Computed values

Formula & Symmetry & Case & Theory & Surface energy [J/m2] \\
\hline
Rb₂VF₂Cl₄(110) & C2/m & 16.8 Å film & DFT-PBEsol & 0.07 \\